Calculated properties

Compound & Case & Functional & Remark & ΔE_rxn per atom removed (overall reaction) [eV] \\
\hline
amorphous Al2O3 film surface carrying 7.2 fluorine atoms per nm² & reaction Al* + 3 F* + 2 Al(CH3)3(g) → Al vacancy + 3 AlF(CH3)2(g) at a top Al atom (originally bonded to 2 O and 2 F), 1.11 nm² slab cell & ωB97M-V//r2SCAN+rVV10 & r2SCAN+rVV10 missed its lab check on which materials etch; one patch of a glass that a learned potential made; the surface is metastable, as it has a lower form & 2.60 \\